Simulation summary

Ba₂MgPtO₆ (Fm-3m) by r²SCAN → real permittivity ε′ at 633 nm 0.69, Im(ε) at 633 nm 2.4